DFT results

formula  symmetry  system  functional  remark  resistivity from phonons at 300 K (in the basal plane) [μΩ cm]  resistivity from phonons at 300 K (along c) [μΩ cm]  electron-phonon coupling constant λ  electrons' mean free path at 300 K [nm]
Y3Cd2Ag  P4/mmm, No. 123  -  r2SCAN  -  33.99  41.70  0.415  4.168
YScCTe  P63mc, No. 186  -  r2SCAN  doubtful  74.31  192.3  0.281  6.669
Ba2TaS2Se2  I4/mmm, No. 139  -  r2SCAN  -  72.41  149.8  0.413  3.990
Ni2CuTi  I4/mmm, No. 139  -  r2SCAN  -  13.72  7.477  0.168  11.79
ZrAl2Ga  P4/mmm, No. 123  using the ZrZn2Ga cell parameters  r2SCAN  -  13.03  11.54  0.528  7.753
ZrTaSi  P-62m, No. 189  using the ZrMoSi cell parameters  PBEsol  doubtful  406.6  192.8  2.493  0.872
MoTaC2  P63/mmc, No. 194  -  r2SCAN  -  32.01  79.47  0.790  2.759
MgZr3  P63/mmc, No. 194  -  PBEsol  doubtful  118.1  100.7  0.891  1.476
RhPt3  P4/mmm, No. 123  -  r2SCAN  -  11.75  13.82  0.621  4.003
AlB2  P6/mmm, No. 191  -  r2SCAN  -  4.195  3.504  0.473  27.40
SrZnAg  P-6m2  -  PBEsol  -  12.06  24.20  0.371  9.946
NiCo2SiGe  P-6m2, No. 187  at 6 gigapascals  r2SCAN  -  13.49  23.91  0.246  7.252
Hf3TaN4  P-6m2, No. 187  -  r2SCAN  -  103.7  17.12  0.619  4.468
TaWMoP3  R3, No. 146  -  r2SCAN  -  21.88  11.01  0.347  7.038
AuAg  P4/nmm  -  PBEsol  -  2.249  2.740  0.155  38.40
PtRhAl2  I-4m2, No. 119  using the PtNiAl2 cell parameters  PBEsol  -  14.01  17.95  0.445  7.635
Ti3GaC2 MAX phase  -  -  r2SCAN  -  13.51  73.79  0.226  10.42
Ca2Ir3Si  R-3m, No. 166  -  r2SCAN  -  89.97  51.13  1.072  2.809
Si2CGe  P63mc, No. 186  -  r2SCAN  -  45.52  120.3  0.365  7.166
LuSc2N  R-3m, No. 166  -  r2SCAN  doubtful  215.7  167.8  2.198  1.079
AgCu3Pt2  P3m1  -  r2SCAN  -  3.268  4.675  0.163  26.66
MgZr6Sn  P-6m2  -  PBEsol  doubtful  71.29  51.71  0.128  8.959
BaIrNiCu  R3m, No. 160  -  r2SCAN  -  16.93  63.77  0.261  16.10
BaCu2Al  P63/mmc, No. 194  -  r2SCAN  -  14.95  126.8  0.454  6.932